{"formula": "CuO", "sg": "No. 131", "xc": "DFT (r2SCAN)", "largest atomic moment [μB]": 0.57, "magnetisation [T]": 0.00, "lead of parallel spins over the best other order [meV per magnetic atom]": -40, "measured": "CuO (phase not stated): ordered moment 0.68 μB (for Cu, very low temperature)"}
{"formula": "NiCrO₃", "sg": "No. 148", "xc": "r2SCAN+U", "largest atomic moment [μB]": 2.06, "size of the spin polarisation at Fermi level [%]": 100}
{"formula": "NaMnSi₂O₆ clinopyroxene", "xc": "DFT (r2SCAN)", "remark": "the magnetic order is undecided", "largest atomic moment [μB]": 3.28, "magnetisation [T]": 0.44, "lead of parallel spins over the best other order [meV per magnetic atom]": -1}
{"formula": "Gd₈O₅N₄H₂", "sg": "No. 166", "xc": "DFT (r2SCAN)", "largest atomic moment [μB]": 6.88, "magnetisation [T]": 0.00, "lead of parallel spins over the best other order [meV per magnetic atom]": -1}